Simulation summary

At the rVV10 level, Se (selenium) (space group C2) shows a G_Hill of 14.84 GPa, an isotropic Young's modulus in the Voigt–Reuss–Hill (VRH) scheme of 37.49 GPa and a VRH Poisson's ratio of 0.263. Experiment gives Se (P3121) a shear modulus of 9 GPa. Experiment gives Se (amorphous) a Young's modulus of 10 GPa and a Poisson's ratio of 0.33.
According to PET-OMat-S (machine-learned potential), Ag5Hg (space group P3m1) has a G_Hill of 18.55 GPa, an isotropic Young's modulus in the Voigt–Reuss–Hill (VRH) scheme of 51.45 GPa, a C11 of 97.71 GPa, a C12 of 68.43 GPa, a C13 of 56.84 GPa and a C33 of 121.3 GPa.
At the PET-MAD-S 1.6+D3(BJ) (machine-learned potential) level, In2TeSe (space group P3m1) shows a G_Hill of 15.08 GPa, an isotropic Young's modulus in the Voigt–Reuss–Hill (VRH) scheme of 38.15 GPa, a C11 of 61.39 GPa, a C12 of 20.69 GPa, a C13 of 12.74 GPa and a C33 of 37.40 GPa.
At the MACE-MPA-0 (machine-learned potential) level, In2GaTe3 (space group Immm) shows a G_Hill of 17.82 GPa, an isotropic Young's modulus in the Voigt–Reuss–Hill (VRH) scheme of 46.51 GPa, a VRH Poisson's ratio of 0.305, a polycrystalline longitudinal sound velocity of 3.139 km s⁻¹, a transverse wave speed cT in a polycrystalline solid of 1.663 km s⁻¹ and a θD from the mean sound velocity of 179.5 K.
At the PET-MAD-S 1.6+D3(BJ) (machine-learned potential) level, Ga3AlAs2Bi2 (space group Cm) shows a G_Hill of 32.97 GPa, an isotropic Young's modulus in the Voigt–Reuss–Hill (VRH) scheme of 82.25 GPa, a VRH Poisson's ratio of 0.247, a polycrystalline longitudinal sound velocity of 3.965 km s⁻¹, a transverse wave speed cT in a polycrystalline solid of 2.297 km s⁻¹ and a θD from the mean sound velocity of 253.9 K.
At the PET-OMat-S (machine-learned potential) level, Ba4Zn2AsPBi2 (space group Cm) shows a G_Hill of 15.15 GPa, an isotropic Young's modulus in the Voigt–Reuss–Hill (VRH) scheme of 38.99 GPa, a maximum phonon frequency at Γ (simulation cell) of 223.5 cm^-1, a ΔH_mix relative to Ba2ZnAsBi (Ima2) and Ba2ZnPBi (Ima2) of -0.575 meV per atom, a VRH Poisson's ratio of 0.287 and a polycrystalline longitudinal sound velocity of 2.966 km s⁻¹.
According to DFT-PBE, NaYZnN2 (space group I4mm) has a G_Hill of 43.81 GPa, an isotropic Young's modulus in the Voigt–Reuss–Hill (VRH) scheme of 111.8 GPa, a C11 of 154.8 GPa, a C12 of 26.38 GPa and a C13 of 39.34 GPa.
According to PET-OMat-S+D3(BJ) (machine-learned potential), Cu2WS2Se2 (space group P2) has a G_Hill of 20.72 GPa and an isotropic Young's modulus in the Voigt–Reuss–Hill (VRH) scheme of 51.74 GPa.
According to MACE-MPA-0 (machine-learned potential), AlInGa2Zn2O8 (space group Pm) has a G_Hill of 59.07 GPa, an isotropic Young's modulus in the Voigt–Reuss–Hill (VRH) scheme of 157.8 GPa, a maximum phonon frequency at Γ (simulation cell) of 663.5 cm^-1 and a ΔH_mix relative to InGaZnO4 (R3m) and AlGaZnO4 (R3m) of -3.345 meV per atom.
According to EAM (force field), CoPt3Pd8Ni4 (space group R3m) has a G_Hill of 57.58 GPa, an isotropic Young's modulus in the Voigt–Reuss–Hill (VRH) scheme of 157.8 GPa, a C11 of 300.0 GPa, a C12 of 166.6 GPa, a C13 of 149.0 GPa and a C33 of 294.2 GPa.
At the PET-MAD-S 1.6 (machine-learned potential) level, Ca4TeSe3 (space group Pm-3m) shows a G_Hill of 32.99 GPa, an isotropic Young's modulus in the Voigt–Reuss–Hill (VRH) scheme of 80.40 GPa, a ΔH_mix relative to CaTe (Fm-3m) and CaSe (Fm-3m) of 33.72 meV per atom, a VRH Poisson's ratio of 0.219, a polycrystalline longitudinal sound velocity of 4.839 km s⁻¹ and a transverse wave speed cT in a polycrystalline solid of 2.904 km s⁻¹.
According to Stillinger-Weber (force field), Zn3HgCd4Te8 (space group C2) has a G_Hill of 19.51 GPa, an isotropic Young's modulus in the Voigt–Reuss–Hill (VRH) scheme of 51.34 GPa, a maximum phonon frequency at Γ (simulation cell) of 260.3 cm^-1, a ΔH_mix relative to ZnCdTe2 (I-42d) and HgCdTe2 (I-42d) of 2.366 meV per atom, a VRH Poisson's ratio of 0.316 and a polycrystalline longitudinal sound velocity of 3.446 km s⁻¹.
According to PET-OMAD-S+D3(BJ) (machine-learned potential), Cd3Hg3S3TeSe2 (space group P31m) has a G_Hill of 12.62 GPa, an isotropic Young's modulus in the Voigt–Reuss–Hill (VRH) scheme of 35.26 GPa, a maximum phonon frequency at Γ (simulation cell) of 278.9 cm^-1 and a ΔH_mix relative to CdHgSSe (P3m1) and CdHgSTe (P3m1) of -1.292 meV per atom.
At the Stillinger-Weber (force field) level, CdHgSSe (space group P3m1) shows a G_Hill of 28.42 GPa, an isotropic Young's modulus in the Voigt–Reuss–Hill (VRH) scheme of 73.17 GPa, a C11 of 96.48 GPa, a C12 of 38.14 GPa, a C13 of 35.96 GPa and a C33 of 103.4 GPa.
At the MACE-MPA-0 (machine-learned potential) level, Sc2AlN3 (space group I4/mmm) shows a G_Hill of 141.1 GPa, an isotropic Young's modulus in the Voigt–Reuss–Hill (VRH) scheme of 344.4 GPa, a C11 of 392.0 GPa, a C12 of 62.09 GPa, a C13 of 144.5 GPa and a C33 of 365.4 GPa.
According to DFT-PBE, Sr4MgZnB4O12 (space group C2/m) has a G_Hill of 46.93 GPa, an isotropic Young's modulus in the Voigt–Reuss–Hill (VRH) scheme of 120.9 GPa, a maximum phonon frequency at Γ (simulation cell) of 1303 cm^-1, a ΔH_mix relative to Sr2MgB2O6 (C2/m) and Sr2ZnB2O6 (C2/m) of 1.125 meV per atom, a VRH Poisson's ratio of 0.288 and a polycrystalline longitudinal sound velocity of 6.039 km s⁻¹.